Computed values

Q: What does r2SCAN+U give for manganosite (MnO)?
A: The Mn root mean square displacement (1D RMSD) at 298 K is 0.077 angstrom and the O root mean square displacement (1D RMSD) at 298 K is 0.080 angstrom.

Task: estimate the DFT (r2SCAN) result for Ga2BaB2O7 (space group Cmcm).
Answer: Ba root mean square displacement (1D RMSD) at 298 K 0.092 angstrom, Ga root mean square displacement (1D RMSD) at 298 K 0.079 angstrom, B root mean square displacement (1D RMSD) at 298 K 0.087 angstrom and O root mean square displacement (1D RMSD) at 298 K 0.100 angstrom

Q: What does r2SCAN+rVV10 give for SnHgSe (space group P3m1)?
A: The Hg root mean square displacement (1D RMSD) at 298 K is 0.152 angstrom, the Sn root mean square displacement (1D RMSD) at 298 K is 0.140 angstrom and the Se root mean square displacement (1D RMSD) at 298 K is 0.138 angstrom.

Task: estimate the DFT (r2SCAN) result for Bi13O20 (space group I23).
Answer: Bi root mean square displacement (1D RMSD) at 298 K 0.099 angstrom and O root mean square displacement (1D RMSD) at 298 K 0.120 angstrom

Q: What does DFT (r2SCAN) give for ScNiGe (space group Pnma)?
A: The Sc root mean square displacement (1D RMSD) at 298 K is 0.077 angstrom, the Ni root mean square displacement (1D RMSD) at 298 K is 0.083 angstrom and the Ge root mean square displacement (1D RMSD) at 298 K is 0.073 angstrom.

Task: estimate the DFT (r2SCAN) result for CaMg2WN4 (space group Pmn21).
Answer: Ca root mean square displacement (1D RMSD) at 298 K 0.086 angstrom, Mg root mean square displacement (1D RMSD) at 298 K 0.079 angstrom, W root mean square displacement (1D RMSD) at 298 K 0.060 angstrom and N root mean square displacement (1D RMSD) at 298 K 0.081 angstrom

Task: estimate the r2SCAN+rVV10 result for TaNiS5 (space group Cmcm).
Answer: Ni root mean square displacement (1D RMSD) at 298 K 0.082 angstrom, Ta root mean square displacement (1D RMSD) at 298 K 0.077 angstrom and S root mean square displacement (1D RMSD) at 298 K 0.092 angstrom

Task: estimate the DFT (r2SCAN) result for GaMnCu2S4 (space group I-42m).
Answer: Cu root mean square displacement (1D RMSD) at 298 K 0.117 angstrom, Mn root mean square displacement (1D RMSD) at 298 K 0.107 angstrom, Ga root mean square displacement (1D RMSD) at 298 K 0.100 angstrom and S root mean square displacement (1D RMSD) at 298 K 0.099 angstrom

Q: What does r2SCAN+rVV10 give for ordered Ga0.5Al0.5Te (space group P-6m2)?
A: The Ga root mean square displacement (1D RMSD) at 298 K is 0.127 angstrom, the Al root mean square displacement (1D RMSD) at 298 K is 0.130 angstrom and the Te root mean square displacement (1D RMSD) at 298 K is 0.125 angstrom.

Q: What does DFT (r2SCAN) give for Pb3Li14K2O14 (space group Immm)?
A: The K root mean square displacement (1D RMSD) at 298 K is 0.172 angstrom, the Li root mean square displacement (1D RMSD) at 298 K is 0.110 angstrom, the Pb root mean square displacement (1D RMSD) at 298 K is 0.067 angstrom and the O root mean square displacement (1D RMSD) at 298 K is 0.090 angstrom.

Task: estimate the DFT (r2SCAN) result for Zr3ScF15 (space group R-3c).
Answer: Sc root mean square displacement (1D RMSD) at 298 K 0.070 angstrom, Zr root mean square displacement (1D RMSD) at 298 K 0.061 angstrom and F root mean square displacement (1D RMSD) at 298 K 0.106 angstrom

Q: What does DFT (r2SCAN) give for Ga3CuAs2Se2 (space group P-4m2)?
A: The Cu root mean square displacement (1D RMSD) at 298 K is 0.125 angstrom, the Ga root mean square displacement (1D RMSD) at 298 K is 0.093 angstrom, the As root mean square displacement (1D RMSD) at 298 K is 0.085 angstrom and the Se root mean square displacement (1D RMSD) at 298 K is 0.091 angstrom.

Q: What does DFT (r2SCAN) give for wolframite-type TaGaO4?
A: The Ga root mean square displacement (1D RMSD) at 298 K is 0.062 angstrom, the Ta root mean square displacement (1D RMSD) at 298 K is 0.055 angstrom and the O root mean square displacement (1D RMSD) at 298 K is 0.069 angstrom.

Task: estimate the DFT (r2SCAN) result for SrBa2O3 (space group P-3m1).
Answer: Ba root mean square displacement (1D RMSD) at 298 K 0.092 angstrom, Sr root mean square displacement (1D RMSD) at 298 K 0.088 angstrom and O root mean square displacement (1D RMSD) at 298 K 0.106 angstrom

Task: estimate the DFT (r2SCAN) result for GaBiSeO6 (space group P-31c).
Answer: Bi root mean square displacement (1D RMSD) at 298 K 0.079 angstrom, Ga root mean square displacement (1D RMSD) at 298 K 0.069 angstrom, Se root mean square displacement (1D RMSD) at 298 K 0.059 angstrom and O root mean square displacement (1D RMSD) at 298 K 0.082 angstrom

Q: What does r2SCAN+U give for CrAlZnO4 (space group Imma)?
A: The Zn root mean square displacement (1D RMSD) at 298 K is 0.067 angstrom, the Al root mean square displacement (1D RMSD) at 298 K is 0.059 angstrom, the Cr root mean square displacement (1D RMSD) at 298 K is 0.054 angstrom and the O root mean square displacement (1D RMSD) at 298 K is 0.063 angstrom.

Task: estimate the r2SCAN+rVV10 result for Ba6P3O (space group Cmc21).
Answer: Ba root mean square displacement (1D RMSD) at 298 K 0.132 angstrom, P root mean square displacement (1D RMSD) at 298 K 0.134 angstrom and O root mean square displacement (1D RMSD) at 298 K 0.142 angstrom

Task: estimate the DFT (r2SCAN) result for ZrCuYS4 (space group Imma).
Answer: Y root mean square displacement (1D RMSD) at 298 K 0.094 angstrom, Cu root mean square displacement (1D RMSD) at 298 K 0.119 angstrom, Zr root mean square displacement (1D RMSD) at 298 K 0.088 angstrom and S root mean square displacement (1D RMSD) at 298 K 0.089 angstrom

Task: estimate the DFT (r2SCAN) result for ordered ZnGe0.5Si0.5P2 (space group I-4).
Answer: Zn root mean square displacement (1D RMSD) at 298 K 0.092 angstrom, Ge root mean square displacement (1D RMSD) at 298 K 0.077 angstrom, Si root mean square displacement (1D RMSD) at 298 K 0.076 angstrom and P root mean square displacement (1D RMSD) at 298 K 0.078 angstrom

Q: What does r2SCAN+U give for Ni2Te3O8 (space group C2/c)?
A: The Ni root mean square displacement (1D RMSD) at 298 K is 0.079 angstrom, the Te root mean square displacement (1D RMSD) at 298 K is 0.079 angstrom and the O root mean square displacement (1D RMSD) at 298 K is 0.095 angstrom.

Q: What does DFT (r2SCAN) give for NiC2N4H2 (space group Pnnm)?
A: The Ni root mean square displacement (1D RMSD) at 298 K is 0.096 angstrom, the C root mean square displacement (1D RMSD) at 298 K is 0.102 angstrom, the N root mean square displacement (1D RMSD) at 298 K is 0.114 angstrom and the H root mean square displacement (1D RMSD) at 298 K is 0.166 angstrom.

Q: What does DFT (r2SCAN) give for GaO (space group Immm)?
A: The Ga root mean square displacement (1D RMSD) at 298 K is 0.075 angstrom and the O root mean square displacement (1D RMSD) at 298 K is 0.079 angstrom.

Task: estimate the DFT (r2SCAN) result for Rb3VO8C (space group Cm).
Answer: Rb root mean square displacement (1D RMSD) at 298 K 0.151 angstrom, V root mean square displacement (1D RMSD) at 298 K 0.118 angstrom, C root mean square displacement (1D RMSD) at 298 K 0.124 angstrom and O root mean square displacement (1D RMSD) at 298 K 0.148 angstrom

Q: What does DFT (r2SCAN) give for Sr2NO6H3 (space group P-62m)?
A: The Sr root mean square displacement (1D RMSD) at 298 K is 0.105 angstrom, the N root mean square displacement (1D RMSD) at 298 K is 0.113 angstrom, the H root mean square displacement (1D RMSD) at 298 K is 0.194 angstrom and the O root mean square displacement (1D RMSD) at 298 K is 0.155 angstrom.